Task: estimate the PET-MAD, harmonic (on a structure that the potential relaxed and DFT didn't) result for lithium calcium oxide (Li2CaO2) (P-3m1).
Answer: minimum optical mode frequency at Γ from a machine-learning force field (MLFF, imaginary modes negative) 264 1/cm, ω_max(Γ) (MLIP, no LO-TO splitting) 588 1/cm, lowest phonon frequency at cell-doubling wavevectors from a machine-learning potential (negative if imaginary) 130 1/cm, frequency of the most unstable phonon mode with a machine-learned interatomic potential (negative, or 0 if all modes are stable) 0 1/cm, upper limit of the phonon spectrum predicted by an ML potential 753 1/cm and average vibrational frequency calculated with a machine-learned force field 380 1/cm

Task: estimate the a learned potential, harmonic, on a structure that the potential relaxed and DFT didn't result for lithium potassium sulfate (P3).
Answer: minimum optical mode frequency at Γ from a machine-learning force field (MLFF, imaginary modes negative) 66 1/cm, ω_max(Γ) (MLIP, no LO-TO splitting) 1231 1/cm, lowest phonon frequency at cell-doubling wavevectors from a machine-learning potential (negative if imaginary) -27 1/cm, frequency of the most unstable phonon mode with a machine-learned interatomic potential (negative, or 0 if all modes are stable) -27 1/cm and upper limit of the phonon spectrum predicted by an ML potential 1278 1/cm

Task: estimate the a learned potential, harmonic, on a structure that the potential relaxed and DFT didn't result for Lu2RuCF2 (Immm).
Answer: minimum optical mode frequency at Γ from a machine-learning force field (MLFF, imaginary modes negative) 74 1/cm, ω_max(Γ) (MLIP, no LO-TO splitting) 806 1/cm, lowest phonon frequency at cell-doubling wavevectors from a machine-learning potential (negative if imaginary) -80 1/cm, frequency of the most unstable phonon mode with a machine-learned interatomic potential (negative, or 0 if all modes are stable) -80 1/cm and upper limit of the phonon spectrum predicted by an ML potential 897 1/cm

Task: estimate the PET-OMat, harmonic (on a structure that the potential relaxed and DFT didn't) result for the Sr-La-Cd compound SrLa5Cd2 (P4/mmm).
Answer: minimum optical mode frequency at Γ from a machine-learning force field (MLFF, imaginary modes negative) 33 1/cm, ω_max(Γ) (MLIP, no LO-TO splitting) 105 1/cm, lowest phonon frequency at cell-doubling wavevectors from a machine-learning potential (negative if imaginary) -5 1/cm and upper limit of the phonon spectrum predicted by an ML potential 121 1/cm

Q: What does a learned potential, harmonic, on a structure that the potential relaxed and DFT didn't give for Ba2ZrSi2O8 (P4bm)?
A: The minimum optical mode frequency at Γ from a machine-learning force field (MLFF, imaginary modes negative) is 46 1/cm, the ω_max(Γ) (MLIP, no LO-TO splitting) is 1053 1/cm, the lowest phonon frequency at cell-doubling wavevectors from a machine-learning potential (negative if imaginary) is -26 1/cm, the frequency of the most unstable phonon mode with a machine-learned interatomic potential (negative, or 0 if all modes are stable) is -38 1/cm and the upper limit of the phonon spectrum predicted by an ML potential is 1121 1/cm.

Task: estimate the a learned potential, harmonic, on a structure that the potential relaxed and DFT didn't result for lithium cobalt arsenide (LiCoAs) (Pnma) (element: Li).
Answer: minimum optical mode frequency at Γ from a machine-learning force field (MLFF, imaginary modes negative) 91 1/cm, ω_max(Γ) (MLIP, no LO-TO splitting) 390 1/cm, lowest phonon frequency at cell-doubling wavevectors from a machine-learning potential (negative if imaginary) 69 1/cm, frequency of the most unstable phonon mode with a machine-learned interatomic potential (negative, or 0 if all modes are stable) 0 1/cm, upper limit of the phonon spectrum predicted by an ML potential 392 1/cm and average vibrational frequency calculated with a machine-learned force field 241 1/cm

Task: estimate the a learned potential, harmonic, on a structure that the potential relaxed and DFT didn't result for CaGeTe2 (P4/mmm).
Answer: minimum optical mode frequency at Γ from a machine-learning force field (MLFF, imaginary modes negative) -118 1/cm, ω_max(Γ) (MLIP, no LO-TO splitting) 211 1/cm, lowest phonon frequency at cell-doubling wavevectors from a machine-learning potential (negative if imaginary) -115 1/cm, frequency of the most unstable phonon mode with a machine-learned interatomic potential (negative, or 0 if all modes are stable) -118 1/cm and upper limit of the phonon spectrum predicted by an ML potential 229 1/cm

Q: What does a learned potential, harmonic, on a structure that the potential relaxed and DFT didn't give for yttrium aluminum boride (Y22Al23B18) (P-3m1)?
A: The minimum optical mode frequency at Γ from a machine-learning force field (MLFF, imaginary modes negative) is 28 1/cm, the ω_max(Γ) (MLIP, no LO-TO splitting) is 712 1/cm, the lowest phonon frequency at cell-doubling wavevectors from a machine-learning potential (negative if imaginary) is 15 1/cm, the frequency of the most unstable phonon mode with a machine-learned interatomic potential (negative, or 0 if all modes are stable) is 0 1/cm, the upper limit of the phonon spectrum predicted by an ML potential is 712 1/cm and the average vibrational frequency calculated with a machine-learned force field is 289 1/cm.

Task: estimate the a learned potential, harmonic, on a structure that the potential relaxed and DFT didn't result for cubic perovskite cesium calcium fluoride.
Answer: minimum optical mode frequency at Γ from a machine-learning force field (MLFF, imaginary modes negative) 97 1/cm, ω_max(Γ) (MLIP, no LO-TO splitting) 396 1/cm, lowest phonon frequency at cell-doubling wavevectors from a machine-learning potential (negative if imaginary) 61 1/cm, frequency of the most unstable phonon mode with a machine-learned interatomic potential (negative, or 0 if all modes are stable) 0 1/cm, upper limit of the phonon spectrum predicted by an ML potential 471 1/cm and average vibrational frequency calculated with a machine-learned force field 198 1/cm

Q: What does PET-MAD, harmonic, on a structure that the potential relaxed and DFT didn't give for RuIrInSn3 (R3m)?
A: The minimum optical mode frequency at Γ from a machine-learning force field (MLFF, imaginary modes negative) is 51 1/cm, the ω_max(Γ) (MLIP, no LO-TO splitting) is 170 1/cm, the lowest phonon frequency at cell-doubling wavevectors from a machine-learning potential (negative if imaginary) is 31 1/cm, the frequency of the most unstable phonon mode with a machine-learned interatomic potential (negative, or 0 if all modes are stable) is 0 1/cm, the upper limit of the phonon spectrum predicted by an ML potential is 181 1/cm and the average vibrational frequency calculated with a machine-learned force field is 115 1/cm.

Task: estimate the a learned potential, harmonic, on a structure that the potential relaxed and DFT didn't result for TiSiTe (P4/nmm).
Answer: minimum optical mode frequency at Γ from a machine-learning force field (MLFF, imaginary modes negative) 80 1/cm, ω_max(Γ) (MLIP, no LO-TO splitting) 359 1/cm, lowest phonon frequency at cell-doubling wavevectors from a machine-learning potential (negative if imaginary) 31 1/cm, frequency of the most unstable phonon mode with a machine-learned interatomic potential (negative, or 0 if all modes are stable) 0 1/cm, upper limit of the phonon spectrum predicted by an ML potential 401 1/cm and average vibrational frequency calculated with a machine-learned force field 215 1/cm

Q: What does a learned potential, harmonic, on a structure that the potential relaxed and DFT didn't give for tantalum palladium germanide (Ta2PdGe2) (I4/mmm) (element: Ge)?
A: The minimum optical mode frequency at Γ from a machine-learning force field (MLFF, imaginary modes negative) is 67 1/cm, the ω_max(Γ) (MLIP, no LO-TO splitting) is 282 1/cm, the lowest phonon frequency at cell-doubling wavevectors from a machine-learning potential (negative if imaginary) is -111 1/cm, the frequency of the most unstable phonon mode with a machine-learned interatomic potential (negative, or 0 if all modes are stable) is -111 1/cm and the upper limit of the phonon spectrum predicted by an ML potential is 326 1/cm.

Task: estimate the a learned potential, harmonic, on a structure that the potential relaxed and DFT didn't result for lithium cobalt phosphide (LiCoP) (P4/nmm).
Answer: minimum optical mode frequency at Γ from a machine-learning force field (MLFF, imaginary modes negative) 213 1/cm, ω_max(Γ) (MLIP, no LO-TO splitting) 408 1/cm, lowest phonon frequency at cell-doubling wavevectors from a machine-learning potential (negative if imaginary) 56 1/cm, frequency of the most unstable phonon mode with a machine-learned interatomic potential (negative, or 0 if all modes are stable) 0 1/cm, upper limit of the phonon spectrum predicted by an ML potential 419 1/cm and average vibrational frequency calculated with a machine-learned force field 281 1/cm

Task: estimate the a learned potential, harmonic, on a structure that the potential relaxed and DFT didn't result for GdMn2H6 (F-43m) (element: H).
Answer: minimum optical mode frequency at Γ from a machine-learning force field (MLFF, imaginary modes negative) -63 1/cm, ω_max(Γ) (MLIP, no LO-TO splitting) 1742 1/cm, lowest phonon frequency at cell-doubling wavevectors from a machine-learning potential (negative if imaginary) -109 1/cm, frequency of the most unstable phonon mode with a machine-learned interatomic potential (negative, or 0 if all modes are stable) -109 1/cm and upper limit of the phonon spectrum predicted by an ML potential 1768 1/cm

Q: What does a learned potential, harmonic, on a structure that the potential relaxed and DFT didn't give for RbNaSiO3 (Cc)?
A: The minimum optical mode frequency at Γ from a machine-learning force field (MLFF, imaginary modes negative) is 52 1/cm, the ω_max(Γ) (MLIP, no LO-TO splitting) is 1051 1/cm, the lowest phonon frequency at cell-doubling wavevectors from a machine-learning potential (negative if imaginary) is -33 1/cm, the frequency of the most unstable phonon mode with a machine-learned interatomic potential (negative, or 0 if all modes are stable) is -33 1/cm and the upper limit of the phonon spectrum predicted by an ML potential is 1117 1/cm.

Task: estimate the a learned potential, harmonic, on a structure that the potential relaxed and DFT didn't result for Na5PS4Cl2 (Amm2).
Answer: minimum optical mode frequency at Γ from a machine-learning force field (MLFF, imaginary modes negative) 75 1/cm, ω_max(Γ) (MLIP, no LO-TO splitting) 566 1/cm, lowest phonon frequency at cell-doubling wavevectors from a machine-learning potential (negative if imaginary) -49 1/cm, frequency of the most unstable phonon mode with a machine-learned interatomic potential (negative, or 0 if all modes are stable) -49 1/cm and upper limit of the phonon spectrum predicted by an ML potential 590 1/cm